First-principles data

## Co8Fe4Ga3In (space group Pm-3m, no. 221)
PBEsol results
net magnetization: 1.26 μB per atom

## BaF5Y (space group P4/mmm, no. 123)
TPSSh results
computed largest Eg near the Fermi energy: 7.976 eV
computed highest occupied to lowest unoccupied eigenvalue gap: 7.976 eV

## YRh2GaSi (space group P4/nmm), (100) surface, 6.1 Å film
HSE06 results
computed band gap: 0.00 eV

## Cu6Pt (space group R-3, no. 148), neutral Pt vacancy (V(Pt)), 28-atom host supercell
r2SCAN results
DOS within ~0.4 eV of EF: 0.322 states/eV per atom

## BaP2Pd2Sr (space group P-3m1, no. 164), (11-20) surface, film thickness 8.3 Å
r2SCAN+SOC results
DOS within ~0.2 eV of EF: 0.679 states/eV per atom

## La4N2O3 (space group C2/m, no. 12), (010) surface, film thickness 5.5 Å
r2SCAN results
ionization energy: 2.91 eV

## GeSSe3Sn (space group P21/m, no. 11), two-dimensional structure, thickness 1 layer
r2SCAN+D3(BJ) results
ΔHf: -0.26 eV/atom

## HfPtS2Se2 (space group P-3m1, no. 164), Br substitutional on Se (Br(Se)), sublattice concentration 1/8
rev-vdW-DF2 results
remark: doubtful
total spin magnetic moment of the cell: 0.376 μ_B
maximum site-projected spin moment: 0.028 μ_B

## CInZr6 (space group R-3, no. 148)
WC results
DOS within ~0.4 eV of EF: 1.011 states/eV per atom

## F6NiSr (space group R-3m, no. 166), (11-20) surface, film thickness 10.7 Å
HSE06 results
specific surface energy: 0.19 J m-2

## MoReS6Ti (space group Cm, no. 8), two-dimensional structure, thickness 1 layer
r2SCAN+rVV10 results
DOS within ~0.2 eV of EF: 0.183 states/eV per atom

## LiTa3O8 (space group P21/c)
PBEsol results
incompressibility: 115 GPa

## Co4Fe4Ni5 (space group I4/m, no. 87)
r2SCAN results
net magnetization: 1.73 μB per atom

## Ru6TaTi4W (space group Imm2, no. 44)
r2SCAN+rVV10+SOC results
remark: doubtful: it includes the strain energy of another functional's geometry
ΔHf: -0.57 eV/atom

## Ba2Nb5O9 (space group P4/mmm, no. 123), Sc substitutional on Ba (Sc(Ba)), sublattice concentration 1/4
HSE06 results
DOS within ~0.4 eV of EF: 0.130 states/eV per atom

## AsCs2Tl (space group Amm2, no. 38), (010) surface, film thickness 5.6 Å
HSE06 results
ionization energy: 1.77 eV